Computed values

a-InGaZnO₄ (low density, 5.24 g/cc), H atom (neighbours Ga at 1.62 Å (which has 3 O), Zn at 1.73 Å (3 O); nearest O at 2.69 and 2.69 Å) at an O vacancy holding one H (charge +1; as H on metal; the missing O was bonded to 1 In, 1 Ga and 1 Zn; nearest metals Ga at 1.6 Å, Zn at 2.1 Å, In at 2.5 Å, Zn at 3.0 Å and In at 3.6 Å) | r2SCAN meta-GGA (remark: such values missed their lab check, which had only other elements; a learned potential made the glass) | ²H quadrupole coupling C_Q (eQV_zz/h) 0.083 MHz | asymmetry parameter of the nuclear quadrupole interaction 0.22
a-InGaZnO (In:Ga:Zn = 10:1:1), H atom (neighbours In at 1.90 Å (which has 5 O), In at 2.25 Å (4 O); nearest O at 2.71 and 2.80 Å) at an O vacancy holding one H (charge +1; as H on metal; the missing O was bonded to 3 In; nearest metals In at 2.1 Å, In at 2.3 Å, In at 2.4 Å, In at 2.9 Å and Zn at 3.2 Å) | r2SCAN meta-GGA (remark: such values missed their lab check, which had only other elements; a learned potential made the glass) | ²H quadrupole coupling C_Q (eQV_zz/h) 0.033 MHz | asymmetry parameter of the nuclear quadrupole interaction 0.62
a-InGaZnO (In:Ga:Zn = 2:2:1), H atom (neighbours In at 1.81 Å (which has 4 O), Ga at 1.91 Å (4 O); nearest O at 2.42 and 2.56 Å) at interstitial H (charge -1; as H on metal; nearest metals In at 1.8 Å, Ga at 1.9 Å, Zn at 3.3 Å, In at 3.4 Å and In at 3.4 Å) | HSE06 on r²SCAN geometries (remark: such values missed their lab check, which had only other elements; a learned potential made the glass; usually not the lowest form at this charge; includes a lasting rearrangement of the glass) | ²H quadrupole coupling C_Q (eQV_zz/h) 0.064 MHz | asymmetry parameter of the nuclear quadrupole interaction 0.27
glassy Ga₂O₃, H atom (of a hydroxyl; nearest O at 0.979 and 1.99 Å; its O has Ga at 1.96 Å (which has 4 O), Ga at 2.15 Å (6 O), Ga at 2.25 Å (5 O)) at interstitial H (charge +1; as a hydroxyl; nearest metals Ga at 2.5 Å, Ga at 2.7 Å, Ga at 2.8 Å, Ga at 2.8 Å and Ga at 2.8 Å) | r2SCAN meta-GGA (remark: such values missed their lab check, which had only other elements; a learned potential made the glass) | ²H quadrupole coupling C_Q (eQV_zz/h) 0.254 MHz | asymmetry parameter of the nuclear quadrupole interaction 0.03
a-InGaZnO (In:Ga:Zn = 5:1:3), H atom (of a hydroxyl; nearest O at 0.975 and 2.15 Å; its O has Zn at 2.02 Å (which has 4 O), In at 2.30 Å (5 O), In at 2.55 Å (6 O)) at interstitial H (charge -1; as a hydroxyl; nearest metals Zn at 2.6 Å, In at 2.6 Å, Zn at 3.0 Å, In at 3.0 Å and In at 3.2 Å) | r2SCAN meta-GGA (remark: such values missed their lab check, which had only other elements; a learned potential made the glass; it may ionize in a larger cell; metals trap two of the electrons, and in HSE06 such forms are almost never as stable as charge +1; includes a lasting rearrangement of the glass) | ²H quadrupole coupling C_Q (eQV_zz/h) 0.272 MHz | asymmetry parameter of the nuclear quadrupole interaction 0.02
amorphous Ga-Zn oxide (Ga:Zn = 1:5), H atom (of a hydroxyl; nearest O at 0.968 and 2.34 Å; its O has Zn at 1.98 Å (which has 4 O), Zn at 2.04 Å (4 O); H at 1.86 Å) at an O vacancy holding two H (charge +2; as one H on metal and a hydroxyl; the missing O was bonded to 2 Ga and 1 Zn; nearest metals Ga at 1.4 Å, Zn at 1.9 Å, Ga at 2.3 Å, Zn at 3.6 Å and Zn at 3.6 Å) | r2SCAN meta-GGA (remark: such values missed their lab check, which had only other elements; a learned potential made the glass; includes a lasting rearrangement of the glass) | ²H quadrupole coupling C_Q (eQV_zz/h) 0.292 MHz | asymmetry parameter of the nuclear quadrupole interaction 0.03
a-InGaZnO (In:Ga:Zn = 1:1:2), H atom (neighbours Ga at 1.56 Å (which has 3 O), Zn at 2.06 Å (4 O); nearest O at 2.29 and 2.68 Å) at interstitial H (charge -1; as H on metal; nearest metals Ga at 1.6 Å, Zn at 2.1 Å, Ga at 2.6 Å, Zn at 2.7 Å and Ga at 3.1 Å) | LAK on r²SCAN geometries (remark: such values missed their lab check, which had only other elements; a learned potential made the glass; usually not the lowest form at this charge) | ²H quadrupole coupling C_Q (eQV_zz/h) 0.089 MHz | asymmetry parameter of the nuclear quadrupole interaction 0.08
a-InGaZnO (In:Ga:Zn = 2:1:2), H atom (neighbours Ga at 1.57 Å (which has 3 O), In at 2.38 Å (5 O); nearest O at 2.50 and 2.77 Å) at an O vacancy holding two H (charge +2; as one H on metal and a hydroxyl; the missing O was bonded to 3 In and 1 Ga; nearest metals Ga at 1.8 Å, In at 2.3 Å, In at 2.5 Å, In at 2.5 Å and Ga at 3.6 Å) | HSE06 on r²SCAN geometries (remark: such values missed their lab check, which had only other elements; a learned potential made the glass) | ²H quadrupole coupling C_Q (eQV_zz/h) 0.073 MHz | asymmetry parameter of the nuclear quadrupole interaction 0.04